DFT results

According to r2SCAN+rVV10, orthorhombic SnLu2O4 in Pmmn has a ρ of 8.37 g/cm^3, an E_hull (compound itself excluded from the hull) of 185 meV/atom and a cohesive energy of 6.47 eV/atom. At the r2SCAN+rVV10 level, Cu2Hg2SnSe5 in C2 shows a ρ of 6.88 g/cm^3, an E_hull (compound itself excluded from the hull) of 14 meV/atom, a cohesive energy of 2.97 eV/atom and a total DOS at the Fermi energy of 0.01 per eV per atom. Experimentally, Sb2O3 (phase not stated) has a density of 5.5 g/cm³ (specific gravity, commercial pigment or extender grade) and a cohesive energy of 4.0547 eV per atom (0 K). At the r2SCAN+rVV10 level, monoclinic Sb2O3 (antimony trioxide) in C2/m (spin polarisation off) shows a ρ of 4.83 g/cm^3 and a cohesive energy of 4.19 eV/atom. According to r2SCAN, tetragonal Au5NiCaAs3 in I4mm has a ρ of 11.14 g/cm^3, an E_hull (compound itself excluded from the hull) of 181 meV/atom, a cohesive energy of 3.45 eV/atom and a total DOS at the Fermi energy of 0.40 per eV per atom. At the r2SCAN level, tetragonal Fe2Sr2AsO3 in P4/nmm shows a ρ of 5.49 g/cm^3 and a cohesive energy of 5.01 eV/atom. At the r2SCAN+rVV10 level, RuSiO6 in P21/c shows a ρ of 3.09 g/cm^3, an E_hull (compound itself excluded from the hull) of 81 meV/atom and a cohesive energy of 5.12 eV/atom. At the vdW-DF-cx level, tetragonal PdSe2O7 in I4/m shows a ρ of 3.72 g/cm^3 and an E_hull (compound itself excluded from the hull) of 206 meV/atom. According to r2SCAN+U+rVV10, orthorhombic TiCrF7 in C2221 has a ρ of 3.72 g/cm^3. At the r2SCAN level, monoclinic InB in P21 shows a ρ of 5.94 g/cm^3, a cohesive energy of 4.20 eV/atom and a total DOS at the Fermi energy of 0.15 per eV per atom. Experiment gives MnO2 (pyrolusite, P42/mnm) a density of 5.233 g/cm³ (298 K, X-ray cell volume). At the r2SCAN+U level, MnO2 in Fd-3m shows a ρ of 4.40 g/cm^3 and an E_hull (compound itself excluded from the hull) of 67 meV/atom. At the r2SCAN level, orthorhombic Fe2NbLiP2 in Pmma shows a ρ of 5.70 g/cm^3, a cohesive energy of 4.66 eV/atom and a total DOS at the Fermi energy of 0.408 per eV per atom. According to r2SCAN, WOs in Pm-3m has a ρ of 20.50 g/cm^3, a cohesive energy of 7.59 eV/atom and a total DOS at the Fermi energy of 1.336 per eV per atom. At the r2SCAN level, MgSi5 in P31m shows a ρ of 2.28 g/cm^3, an E_hull (compound itself excluded from the hull) of 70 meV/atom, a cohesive energy of 4.16 eV/atom and a total DOS at the Fermi energy of 0.07 per eV per atom. At the r2SCAN+rVV10 level, orthorhombic HfZnS3 in Pnma (spin polarisation off) shows a ρ of 5.32 g/cm^3 and a cohesive energy of 4.84 eV/atom. According to r2SCAN+rVV10, triclinic Bi3AlInCu3 in P1 has a ρ of 8.86 g/cm^3, an E_hull (compound itself excluded from the hull) of 36 meV/atom, a cohesive energy of 3.38 eV/atom and a total DOS at the Fermi energy of 0.30 per eV per atom. According to r2SCAN, tetragonal PdSc3H4 in P4/mmm has a ρ of 4.55 g/cm^3, an E_hull (compound itself excluded from the hull) of 14 meV/atom, a cohesive energy of 3.97 eV/atom and a total DOS at the Fermi energy of 0.34 per eV per atom.